Relaxed structures from a DFT study of Sn substituting for Si at the (113) twin boundary in C54 TiSi2

They can include metastable forms and reference structures, such as a clean host or a free molecule. Learned potentials proposed many of the starting structures, and made any amorphous part.

A slab (Si95SnTi48), relaxed in r2SCAN with the first 20 atoms held:
144
Lattice="9.5151 0 0 3.6002 7.5218 0 0 0 40.75" pbc="T T F"
Si 5.832 3.123 18.405
Si 10.589 3.123 18.405
Si 4.633 6.003 18.535
Si 9.391 6.003 18.535
Ti 3.577 1.875 18.972
Ti 8.335 1.875 18.972
Si 1.158 0.936 19.682
Si 5.915 0.936 19.682
Ti 2.395 4.929 19.682
Ti 7.152 4.929 19.682
Si 4.847 6.037 20.796
Si 9.605 6.037 20.796
Si 2.337 2.722 20.983
Si 7.095 2.722 20.983
Si 7.171 7.128 21.169
Si 11.928 7.128 21.169
Ti 4.743 3.61 21.492
Ti 9.501 3.61 21.492
Ti 1.103 0.764 22.145
Ti 5.861 0.764 22.145
Sn 10.647 4.867 6.128
Si 3.821 1.426 6.49
Si 8.522 1.405 6.508
Si 5.977 4.763 6.762
Si 6.048 0.311 7.077
Si 1.277 0.366 7.097
Ti 3.624 3.844 7.31
Ti 8.345 3.814 7.288
Si 5.99 2.618 7.937
Si 10.742 2.695 7.947
Ti 7.227 6.752 7.851
Ti 11.99 6.759 7.864
Si 4.789 5.699 8.62
Si 9.607 5.652 8.581
Si 3.572 1.588 8.874
Si 8.337 1.59 8.888
Si 2.373 4.504 9.399
Si 7.172 4.5 9.414
Ti 1.214 0.489 9.663
Ti 5.97 0.47 9.654
Ti 4.811 3.35 10.21
Ti 9.571 3.355 10.215
Si 7.218 6.819 10.402
Si 11.984 6.824 10.414
Si 2.438 2.236 11.02
Si 7.191 2.224 11.025
Si 4.767 5.719 11.163
Si 9.514 5.724 11.158
Si 4.737 1.112 11.774
Si 9.496 1.115 11.781
Ti 2.411 4.583 11.961
Ti 7.165 4.58 11.96
Ti 5.989 7.487 12.542
Ti 10.747 7.487 12.548
Si 4.805 3.428 12.763
Si 9.562 3.43 12.769
Si 3.64 6.336 13.339
Si 8.399 6.332 13.335
Si 2.361 2.324 13.531
Si 7.121 2.322 13.534
Si 5.947 5.221 14.091
Si 10.702 5.222 14.091
Ti 4.768 1.167 14.313
Ti 9.526 1.169 14.315
Ti 3.588 4.082 14.918
Ti 8.346 4.081 14.921
Si 2.418 0.013 15.094
Si 7.175 0.012 15.097
Si 5.988 2.917 15.717
Si 10.747 2.917 15.718
Si 3.56 6.45 15.858
Si 8.317 6.45 15.858
Si 3.536 1.815 16.438
Si 8.292 1.816 16.439
Ti 5.987 5.264 16.628
Ti 10.745 5.264 16.628
Ti 1.188 0.714 17.243
Ti 5.946 0.714 17.243
Si 3.605 4.074 17.486
Si 8.362 4.074 17.487
Si 7.144 7.067 18.027
Si 11.901 7.067 18.029
Si 2.359 4.873 22.313
Si 7.116 4.873 22.313
Si 3.53 1.902 22.947
Si 8.288 1.903 22.947
Si 4.797 5.929 23.193
Si 9.555 5.928 23.192
Si 5.938 3.076 23.69
Si 10.695 3.076 23.69
Ti 7.149 7.059 23.85
Ti 11.906 7.059 23.85
Ti 3.536 4.167 24.488
Ti 8.294 4.167 24.488
Si 1.134 0.722 24.682
Si 5.892 0.722 24.682
Si 5.935 5.322 25.295
Si 10.693 5.322 25.295
Si 3.589 1.814 25.456
Si 8.347 1.814 25.456
Si 3.601 6.434 26.025
Si 8.359 6.434 26.025
Ti 5.944 2.955 26.239
Ti 10.702 2.955 26.239
Ti 2.353 0.064 26.827
Ti 7.11 0.064 26.827
Si 3.537 4.113 27.023
Si 8.294 4.113 27.023
Si 4.708 1.211 27.621
Si 9.466 1.211 27.62
Si 5.955 5.232 27.771
Si 10.713 5.232 27.771
Si 2.408 2.306 28.387
Si 7.165 2.306 28.387
Ti 3.583 6.381 28.567
Ti 8.341 6.38 28.567
Ti 4.76 3.463 29.155
Ti 9.517 3.463 29.155
Si 5.945 7.505 29.391
Si 10.703 7.505 29.391
Si 2.342 4.604 29.873
Si 7.1 4.604 29.873
Si 4.792 1.081 30.144
Si 9.549 1.081 30.144
Si 4.756 5.742 30.722
Si 9.513 5.742 30.722
Ti 2.424 2.243 30.959
Ti 7.181 2.243 30.959
Ti 7.083 6.909 31.614
Ti 11.841 6.908 31.614
Si 4.834 3.434 31.695
Si 9.591 3.434 31.695
Si 2.539 4.46 32.239
Si 7.296 4.46 32.239
Si 1.027 0.502 32.331
Si 5.785 0.502 32.331
Si 3.873 1.882 33.248
Si 8.63 1.882 33.248
Ti 4.717 5.644 33.245
Ti 9.475 5.644 33.245
Ti 1.469 2.779 33.714
Ti 6.227 2.779 33.714
Si 7.046 5.505 34.253
Si 11.803 5.504 34.253
